First-principles data

We ran DFT (PBEsol) on a neutral Br vacancy defect (v_Br) (3-fold site) in Br5 Cs3 Li2 in Imm2, #44 (30 atoms/cell) (remark: doubtful: it relaxed to a cell whose proportions differ from the given one's by over 8%) and found that its net spin moment of the cell is 1 μB and its largest spin moment on one atom is 0.050 μB.

When I incorporated on the S sublattice (I_S) (site 2 of 2) in a sheet of Mo1 S4 Te4 W3 (substitution level 1/12) is calculated with DFT (r2SCAN), the net spin moment of the cell is 1 μB and the largest spin moment on one atom is 0.269 μB.

When a neutral As vacancy defect (v_As) (site 2 of 5) in Al6 As5 Sb1 in P3m1, #156 (48 atoms/cell) is calculated with DFT (PBEsol) (remark: doubtful), the net spin moment of the cell is 0.333 μB and the largest spin moment on one atom is 0.023 μB.

When Bi incorporated on the Te sublattice (Bi_Te) in K3 Nb1 Se2 Te2 in Fmm2, #42 (substitution level 1/8) is calculated with DFT (PBEsol), the net spin moment of the cell is 1 μB and the largest spin moment on one atom is 0.297 μB.